DFT results

| crystal | case | functional | remark | F 1s core ionization energy (relative to the vacuum level of the surface with no adsorbate, calibrated using one experimental peak) [eV] |
|---|---|---|---|---|
| bare monoclinic HfO2(-111) | F atom (in F4Ta; bonded to Ta; one of 2 alike) of reacted TaF5 (split into F4Ta (on Hf and O) and F (on Hf)), coverage 0.76 per nm² | HSE06 ΔSCF on r²SCAN+rVV10 geometries | its lab check passed, but had no case like this; other products may be lower | 689.96 |